{"compound": "single tungsten adatom on Ta(110) whose surface layer is a quarter Cr", "method": "GGA-PBEsol", "remark": "the added element's arrangement is assumed", "energy change on exchange with a surface atom [eV]": -0.153}